[PET-OMat-S (machine-learned potential)] (100) AgTiZr surface (space group I4mm, no. 107), film 9.3 angstroms in thickness: surface energy = 1.65 J/m2
[r²SCAN] CrIr (space group P-6m2), (11-20) surface, 9.3 Å film (remark: doubtful: the cells may be in different spin or electronic states, so their differences needn't come from the stated change): surface energy = 3.15 J/m2
[HSE06] (101) InRh₂Ta₂ surface (space group I4/mmm, no. 139), film 9.3 angstroms in thickness (remark: doubtful: it includes the strain energy of another functional's geometry): surface energy = 2.43 J/m2
[LDA] (110) Sn₂Pb₂S₃Se surface (space group P4mm, no. 99), film 5.9 angstroms in thickness (remark: doubtful: it includes the strain energy of another functional's geometry): surface energy = 0.19 J/m2
[optB88-vdW] (11-20) ZnPtBa surface (space group P6₃/mmc, no. 194), film 6.6 angstroms in thickness (remark: doubtful: it includes the strain energy of another functional's geometry): surface energy = 1.09 J/m2
[optPBE-vdW] (001) PtIr surface (space group I4₁/amd, no. 141), film 7.8 angstroms in thickness (remark: doubtful: it includes the strain energy of another functional's geometry): surface energy = 2.41 J/m2
[r²SCAN] Mg2Zn3SSe4 (space group R3m), (11-20) surface, 4.0 Å film: surface energy = 0.37 J/m2
[PET-OMat-S (machine-learned potential)] (0001) Ni₃Nb surface (space group P6₃/mmc, no. 194), film 6.4 angstroms in thickness: surface energy = 2.04 J/m2
[EAM (force field)] (100) Ni₅Pd₂Fe surface (space group I4/mmm, no. 139), film 9.1 angstroms in thickness: surface energy = 1.69 J/m2
[MACE-MPA-0 (machine-learned potential)] (10-10) NiPd₂Sb₆ surface (space group P-31m, no. 162), film 11.4 angstroms in thickness: surface energy = 0.57 J/m2
[r²SCAN] (11-20) AlInPt₂Mg₄ surface (space group P-6m2, no. 187), film 9.0 angstroms in thickness: surface energy = 1.07 J/m2
[HSE06] (010) Sr₄BaO₅ surface (space group C2/m, no. 12), film 5.5 angstroms in thickness: surface energy = 1.28 J/m2